1. rhombohedral Mg<sub>2</sub>Hg<sub>5</sub>Te<sub>7</sub> (R3m, rhombohedral): rMS-RPBEl (remark: doubtful: it includes the strain energy of another functional's geometry) E<sub>f</sub> -0.42 eV/atom
2. orthorhombic Ca<sub>2</sub>SnSe<sub>2</sub>S (Imm2, orthorhombic): DFT-LDA mixing enthalpy with respect to Immm Ca<sub>2</sub>SnS<sub>3</sub> and Immm Ca<sub>2</sub>SnSe<sub>3</sub> 7.811 meV atom⁻¹
3. GeSi7 (I-42m), +3% biaxial strain in the (001) plane, other dimensions held: DFT (PBEsol) computed energy gap 0.27 eV
4. CaSn2 (P-3m1): hybrid DFT (HSE06) lowest Γ-point phonon frequency excluding acoustic modes (imaginary reported as negative) 125.8 cm^-1
5. AgAuZnGeTe4 (I-4), on the lattice of AgAuCdGeTe4: hybrid DFT (HSE06) computed energy gap 0.29 eV
6. CdSnZn2Te4 (C2/m): DFT (PBEsol) (remark: without LO-TO splitting) highest Γ-point phonon frequency 145 cm^-1
7. alpha-bismuth triselenide, -4.5% uniaxial deformation along [0001], cell otherwise fixed: DFT-LDA lowest Γ-point phonon frequency excluding acoustic modes (imaginary reported as negative) 52.35 cm^-1
8. tetragonal AgScGeO4 (I-4): DFT (PBEsol) second-order elastic constant C<sub>13</sub> 58.46 GPa, second-order elastic constant C<sub>33</sub> 74.64 GPa, second-order elastic constant C<sub>44</sub> 14.64 GPa, ν<sub>VRH</sub> 0.405, aggregate compressional wave velocity V<sub>P</sub> 4.332 km s⁻¹, aggregate shear-wave velocity V<sub>S</sub> 1.729 km s⁻¹
9. rhombohedral CrPb<sub>3</sub>SeTe<sub>3</sub> (R3m, rhombohedral): PBEsol+DMFT computed energy gap 0.00 eV
10. tetragonal InSbSe<sub>2</sub> (P4/mmm, tetragonal): DFT-LDA computed energy gap 0.00 eV
11. monoclinic Hf<sub>2</sub>ZrPtS<sub>8</sub> (C2/m, monoclinic): mTASK (remark: doubtful) electron band mass 0.51 mₑ
12. orthorhombic K<sub>2</sub>GeClBr<sub>3</sub> (Immm, orthorhombic): hybrid DFT (HSE06) (remark: without LO-TO splitting) highest Γ-point phonon frequency 130 cm^-1
13. hexagonal NbAu<sub>2</sub> (P6/mmm, hexagonal), P = 4 GPa: DFT (r2SCAN) DOS within ~0.2 eV of E<sub>F</sub> 0.282 states/eV per atom, mean Fermi velocity ⟨v<sub>F</sub>⟩ 6.734 10⁵ m/s
14. rhombohedral CaMgS<sub>2</sub>O<sub>8</sub> (R-3, rhombohedral): G0W0+BSE binding energy of the lowest Q = 0 exciton 1.397 eV, photon energy of the first optically allowed exciton resonance 8.406 eV, n at 589 nm including e–h interaction 1.669
15. tetragonal FrInO<sub>2</sub> (I-42d, tetragonal), +2% uniaxial deformation along [100], cell otherwise fixed: DFT-LDA computed energy gap 1.53 eV
16. orthorhombic Sc<sub>2</sub>HfC<sub>2</sub> (Immm, orthorhombic): DFT (PBEsol) computed energy gap 0.00 eV
17. B20 PtAl (P213), +1.5% shear strain between [110] and [001]: SevenNet-0 (machine-learned potential) lowest Γ-point phonon frequency excluding acoustic modes (imaginary reported as negative) 65.31 cm^-1
18. monoclinic Ca<sub>2</sub>Li<sub>3</sub>Ga (Cm, monoclinic): r²SCAN+SOC DOS within ~0.2 eV of E<sub>F</sub> 0.540 states/eV per atom
19. monoclinic TiGaTa2C4 (P2/m): PET-MAD-S 1.6 (machine-learned potential) (remark: without LO-TO splitting) highest Γ-point phonon frequency 757 cm^-1
20. trigonal Ge<sub>4</sub>S<sub>3</sub>Se<sub>3</sub>Te<sub>2</sub> (P3m1, trigonal), using the Sn<sub>4</sub>S<sub>3</sub>Se<sub>3</sub>Te<sub>2</sub> cell parameters: v2-sregTM DOS within ~0.4 eV of E<sub>F</sub> 0.580 states/eV per atom
21. tetragonal Mg<sub>3</sub>Cu<sub>2</sub>In (P4/mmm, tetragonal), +1.5% (001) biaxial strain, out-of-plane dimension fixed: PET-MAD-S 1.6 (machine-learned potential) lowest Γ-point phonon frequency excluding acoustic modes (imaginary reported as negative) 64.57 cm^-1
22. monoclinic Cl (elemental chlorine) (P2<sub>1</sub>/c, monoclinic), P = 3 GPa: BEEF-vdW (remark: doubtful: it relaxed to a cell whose proportions differ from the given one's by over 8%) lowest Γ-point phonon frequency excluding acoustic modes (imaginary reported as negative) 80.34 cm^-1
23. Ca3MgPBiI2 (Pm): DFT (r2SCAN) electron band mass 0.44 mₑ
24. ZnCd4SeTe4 (Imm2): DFT (PBEsol) (remark: doubtful) ε<sub>s</sub> 12.1